Q: What does r2SCAN ΔSCF on r2SCAN+rVV10 geometries give for a Cl atom (in Cl2HSi; bonded to Si) of reacted SiHCl3 (split into Cl2HSi (on Cu) and Cl (on Cu)) on bare Cu(100) (coverage 0.99 per nm²) (remark: not checked against measurements; other products may be lower)?
A: The core-level Cl 2p3/2 binding-energy shift (relative to Cl bonded to Si in gaseous SiHCl3, after adding the adsorbate-free surface's work function) is -2.99 eV, the initial-state part of the Cl 2p3/2 shift (relative to Cl bonded to Si in gaseous SiHCl3, after adding the adsorbate-free surface's work function) is -0.47 eV and the final-state (screening) part of the Cl 2p3/2 shift (relative to Cl bonded to Si in gaseous SiHCl3, after adding the adsorbate-free surface's work function) is -2.52 eV.

Q: What does PBEsol ΔSCF on r2SCAN+rVV10 geometries give for a Cl atom (in Cl3Si; bonded to Si; one of 3 alike) of the adsorbed product of the step O-H* + SiCl4 → O-SiCl3* + HCl on hydroxylated anatase TiO2(001), with 4.7 terminal OH per nm² (coverage 0.78 per nm²) (remark: not checked against measurements; the real surface's full reconstruction is left out; the product may have lower forms)?
A: The core-level Cl 2p3/2 binding-energy shift (relative to Cl bonded to Si in gaseous SiCl4) is -1.16 eV.

Task: estimate the HSE06 ΔSCF on r2SCAN+rVV10 geometries result for a Cl atom (bonded to 3 Y of the surface) of reacted SiMe3Cl (split into C3H9Si (on O) and Cl (on Y)) on hydroxylated (111)-oriented slab of bixbyite Y2O3 with 3.1 bridged OH groups per nm² (coverage 0.52 per nm²) (remark: not checked against measurements; other products may be lower).
Answer: core-level Cl 2p3/2 binding-energy shift (relative to Cl bonded to Si in gaseous SiMe3Cl) -3.07 eV

Task: estimate the HSE06 ΔSCF on r2SCAN+rVV10 geometries result for a Cl atom (bonded to B; accepting 2 H bonds from O; one of 3 alike) of intact adsorbed BCl3 on hydroxylated MgO(111), with 13.1 bridging OH per nm² (coverage 1.09 per nm²) (remark: not checked against measurements; a bond of the surface opens).
Answer: core-level Cl 2p3/2 binding-energy shift (relative to Cl bonded to B in gaseous BCl3) -5.26 eV

Task: estimate the r2SCAN ΔSCF on r2SCAN+rVV10 geometries result for a Cl atom (bonded to Si; Cl-Si 2.20 Å) of intact adsorbed Si2Cl6 on bare (0001) β-Si3N4 (coverage 0.67 per nm²) (remark: not checked against measurements; the surface is metastable, as it has a lower form; partly dissociated, with a bond stretched by over 18%; at best metastable, as a reacted form is lower).
Answer: core-level Cl 2p3/2 binding-energy shift (relative to Cl bonded to Si in gaseous Si2Cl6) -2.81 eV, initial-state part of the Cl 2p3/2 shift (relative to Cl bonded to Si in gaseous Si2Cl6) -1.48 eV and final-state (screening) part of the Cl 2p3/2 shift (relative to Cl bonded to Si in gaseous Si2Cl6) -1.33 eV

Q: What does RPBE ΔSCF on r2SCAN+rVV10 geometries give for a Cl atom (bonded to 3 Ir of the surface) of the adsorbed product of the step MoCl4* → MoCl3* + Cl* (earlier: MoCl5 dissociates at its bond to Cl) on uncovered (111) face of iridium (coverage 0.98 per nm²) (remark: not checked against measurements; the product may have lower forms)?
A: The core-level Cl 2p3/2 binding-energy shift (relative to Cl bonded to H in gaseous HCl, after adding the adsorbate-free surface's work function) is -3.31 eV.

Q: What does PBEsol ΔSCF on r2SCAN+rVV10 geometries give for a Cl atom (in CH3ClSi; bonded to Si, and to Ru of the surface) of reacted SiMeCl3 (split into CH3ClSi (on O and Ru) and 2 × Cl (on Ru)) on (2×2)-O/Ru(0001) (0.25 ML, hcp hollow) (coverage 0.99 per nm²) (remark: not checked against measurements; other products may be lower)?
A: The core-level Cl 2p3/2 binding-energy shift (relative to Cl bonded to Si in gaseous SiMeCl3, after adding the adsorbate-free surface's work function) is -2.16 eV.

Q: What does PBEsol ΔSCF on r2SCAN+rVV10 geometries give for a Cl atom (bonded to W; one of 2 alike) of intact adsorbed WO2Cl2 on (101)-oriented α-cristobalite SiO2 with a single-silanol surface concentration of 4.9 × 10¹⁴ cm⁻² (coverage 0.61 per nm²) (remark: not checked against measurements)?
A: The core-level Cl 2p3/2 binding-energy shift (relative to Cl bonded to W in gaseous WO2Cl2) is -1.23 eV.

Q: What does RPBE ΔSCF on r2SCAN+rVV10 geometries give for a Cl atom (bonded to Mo, and to 2 Rh of the surface; one of 2 alike) of intact adsorbed MoCl5 on uncovered (111) face of rhodium (coverage 1.01 per nm²) (remark: not checked against measurements; includes a rearrangement of the slab)?
A: The core-level Cl 2p3/2 binding-energy shift (relative to Cl bonded to H in gaseous HCl, after adding the adsorbate-free surface's work function) is -3.76 eV.

Q: What does HSE06 ΔSCF on r2SCAN+rVV10 geometries give for a Cl atom (bonded to 3 F, and to O of the surface) of intact adsorbed ClF3 on bare monoclinic ZrO2(-111) (coverage 0.75 per nm²) (remark: not checked against measurements; at best metastable, as a reacted form is lower; less sure, as electrons probably drifted into a level that the hole pulls down)?
A: The core-level Cl 2p3/2 binding-energy shift (relative to Cl bonded to 3 F in gaseous ClF3) is -4.03 eV.

Task: estimate the r2SCAN ΔSCF on r2SCAN+rVV10 geometries result for a Cl atom (bonded to 2 Ga of the surface) of reacted SiH2Cl2 (split into SiH2 (on O) and 2 × Cl (on Ga)) on bare (010) β-Ga2O3 (coverage 0.73 per nm²) (remark: not checked against measurements; the surface is metastable, as it has a lower form; other products may be lower).
Answer: core-level Cl 2p3/2 binding-energy shift (relative to Cl bonded to Si in gaseous SiH2Cl2) -0.92 eV, initial-state part of the Cl 2p3/2 shift (relative to Cl bonded to Si in gaseous SiH2Cl2) 0.92 eV and final-state (screening) part of the Cl 2p3/2 shift (relative to Cl bonded to Si in gaseous SiH2Cl2) -1.84 eV

Task: estimate the PBEsol ΔSCF on r2SCAN+rVV10 geometries result for a Cl atom (bonded to Zn of the surface; accepting an H bond from O) of reacted SiHCl3 (split into Cl2HSi (on O) and Cl (on Zn)) on (0001) face of wurtzite-structure ZnO after hydroxylation, carrying 5.6 OH bridges per nm² (coverage 0.92 per nm²) (remark: not checked against measurements; the slab has an unscreened polarization field; other products may be lower).
Answer: core-level Cl 2p3/2 binding-energy shift (relative to Cl bonded to Si in gaseous SiHCl3) -5.27 eV